DFT (r2SCAN) gives the (001) surface of PtGaCrO6 [P42nm] (ending in CrO2 over PtO2) an E_vac − EF of 6.10 eV.

r²SCAN+rVV10 gives the (10-10) Bi2In2Te5 surface [P-3m1] (Te (out of BiTe2) termination above BiTe (out of BiTe2) and In2Te) an E_vac − EF of 4.74 eV.

DFT (r2SCAN) gives the (01-12) GdNi3 surface [R-3m] (3 Ni termination above Gd) an E_vac − EF of 3.64 eV.

DFT (r2SCAN) predicts that the (0001) Mn3Nb(PO4)6 surface [R3] (Mn termination above 3 O, 3 O, 3 P, 3 O and MnO3) has an E_vac − EF of 7.47 eV.

DFT (r2SCAN) gives the (01-12) Hf2RhAl3 surface [R-3m] (a half layer of Hf termination above RhAl) an E_vac − EF of 3.78 eV.

DFT (r2SCAN) predicts that the (001) tetragonal VIr surface (Ir termination above V) has an E_vac − EF of 4.72 eV.

DFT (r2SCAN) predicts that the (0001) Ti8C5 surface [R-3m] (4 Ti termination above 4 C) has an E_vac − EF of 4.70 eV.

r²SCAN+rVV10 predicts that the (100) InF surface [P4/nmm] (InF termination above InF) has an E_vac − EF of 3.70 eV.

DFT (r2SCAN) gives the (001) BaRh2GaGe surface [I4mm] (a half layer of Ba termination above Ga) an E_vac − EF of 1.53 eV.

DFT (r2SCAN) gives the (001) surface of Y4GeS3 [I4/mmm] (ending in Y2S2 over Y2GeS) an E_vac − EF of 2.18 eV.

DFT (r2SCAN) predicts that the (011) surface of Ca2Pd2Ag [Immm] (ending in half a plane of Ag over Pd) has an E_vac − EF of 3.61 eV.

DFT (r2SCAN) predicts that the (001) Ba2AgSi3 surface [Fddd] (a half layer of Ba termination above AgSi3) has an E_vac − EF of 1.69 eV.

DFT (r2SCAN) predicts that the (111) C15 ScIr2 surface [Fd-3m] (Sc termination above Ir) has an E_vac − EF of 4.08 eV.

DFT (r2SCAN) gives the (11-23) MgIr3Si7 surface [R-3c] (Mg termination above Si) an E_vac − EF of 4.38 eV.

DFT (r2SCAN) predicts that the (001) surface of Ti5CN4 [Immm] (ending in half a plane of TiN over TiN and TiC) has an E_vac − EF of 2.84 eV.

DFT (r2SCAN) predicts that the (0001) Ti2Ge surface [P-62m] (Ti3Ge2 termination above Ti3Ge) has an E_vac − EF of 3.82 eV.